GaAgTe2 (space group I-42d, No. 122) / HSE06+D3 / net magnetization: 0.00 μ_B/atom